Simulation summary

r2SCAN+rVV10 predicts that F-43m ZnSe(111)A with a Fm-3m Ag(111) overlayer, lattice match 3 has a smallest cross-interface atomic separation of 2.68 Å and an interface dipole barrier of 0.165 eV.
r2SCAN+rVV10 predicts that P2_12_12_1 As2O5(110) with a P6_3mc BeO(11-20) overlayer has a smallest cross-interface atomic separation of 1.56 Å.
r2SCAN+rVV10 gives P6_3mc ZnO(10-10) with a Pm-3n W(100) overlayer a smallest cross-interface atomic separation of 1.88 Å and an interface dipole barrier of -0.148 eV.
r2SCAN+rVV10 predicts that I4/mmm In(101) on Fd-3m Ge(100), fit 2 has a smallest cross-interface atomic separation of 2.74 Å and an interface dipole barrier of -0.409 eV.
r2SCAN+rVV10 gives Fm-3m MgO(100) with a P6_3/mmc Zr(10-10) overlayer, lattice match 2 a smallest cross-interface atomic separation of 2.28 Å and an interface dipole barrier of 2.19 eV.
r2SCAN+rVV10 predicts that Fm-3m Li2O(111) with a Fm-3m NiSi2(111) overlayer has a smallest cross-interface atomic separation of 1.71 Å and an interface dipole barrier of 3.52 eV.
r2SCAN+rVV10 predicts that Pbam Ca2SnO4(101) with a P4_12_12 SiO2(100) overlayer has a smallest cross-interface atomic separation of 1.58 Å.
r2SCAN+rVV10 predicts that Fddd TiGe2(111) on Fm-3m MgO(100) has a smallest cross-interface atomic separation of 2.98 Å and an interface dipole barrier of 0.478 eV.
r2SCAN+rVV10 gives I-42d SiO2(101) with a P4_2/mnm IrO2(100) overlayer a smallest cross-interface atomic separation of 1.63 Å.
r2SCAN+rVV10 predicts that Pnma NiSi(011) on Fm-3m CdF2(111) has a smallest cross-interface atomic separation of 1.66 Å and an interface dipole barrier of 0.368 eV.
r2SCAN+rVV10 predicts that P63/mmc Ti(0001) on P63/mmc Al5C3N(0001) has a smallest cross-interface atomic separation of 2.26 Å and an interface dipole barrier of 1.42 eV.
r2SCAN+rVV10 gives P2_1/c Ba2Bi2O5(100) with an I4/m Zr5Te4(110) overlayer a smallest cross-interface atomic separation of 1.94 Å and an interface dipole barrier of 1.04 eV.
r2SCAN+rVV10 gives F-43m BAs(100) with a Fm-3m ThSe(100) overlayer a smallest cross-interface atomic separation of 2.48 Å.
r2SCAN+rVV10 predicts that Pmc2_1 InGaN2(100) [wurtzite (11-20)] with a P6_3/mmc Ti2AlC(0001) overlayer has a smallest cross-interface atomic separation of 1.93 Å and an interface dipole barrier of 1.07 eV.
r2SCAN+rVV10 predicts that P6_3mc AlN(10-10) with a Pm-3m HoRh(110) overlayer has a smallest cross-interface atomic separation of 2.30 Å and an interface dipole barrier of -0.0337 eV.
r2SCAN+rVV10 gives Ccce AuSn4(110) on Fm-3m NaBr(100), fit 2 a smallest cross-interface atomic separation of 3.30 Å and an interface dipole barrier of 0.419 eV.
r2SCAN+rVV10 predicts that Fd-3m Ge(100) with a Pm-3m NbRh3(100) overlayer has a smallest cross-interface atomic separation of 2.47 Å and an interface dipole barrier of 0.140 eV.
r2SCAN+rVV10 gives P4_2/mnm SnO2(100) with a Pnma Cr3C2(001) overlayer a smallest cross-interface atomic separation of 1.66 Å and an interface dipole barrier of -1.33 eV.
r2SCAN+rVV10 gives Pna2_1 MgSiN2(010) with a Fm-3m Au(111) overlayer a smallest cross-interface atomic separation of 2.17 Å and an interface dipole barrier of 0.858 eV.
r2SCAN+rVV10 predicts that R-3c LaAlO3(01-12) with a Pm-3m KNiF3(100) overlayer has a smallest cross-interface atomic separation of 1.90 Å.
r2SCAN+rVV10 gives I-42d CuAlTe2(110) with an I4/m Hf5Te4(100) overlayer a smallest cross-interface atomic separation of 2.63 Å and an interface dipole barrier of -1.13 eV.
r2SCAN+rVV10 predicts that Fm-3m LiF(100) on Fd-3m Si(100), fit 3 has a smallest cross-interface atomic separation of 1.73 Å and an interface dipole barrier of -1.71 eV.
r2SCAN+rVV10 gives F-43m GaAs(110) with an I4/mmm In(110) overlayer a smallest cross-interface atomic separation of 2.66 Å and an interface dipole barrier of -0.609 eV.
r2SCAN+rVV10 predicts that I4/mcm V5Si3(101) on 4H SiC(10-10) has a smallest cross-interface atomic separation of 2.05 Å and an interface dipole barrier of -1.01 eV.